Calculations on Ba on Ge's site in cristobalite-like GeSe2 (I-42d) with r2SCAN+rVV10 (remark: this charge state isn't settled) yield a local moment on the Ba atom (charge +1, in its PAW sphere) of 0.01 μB.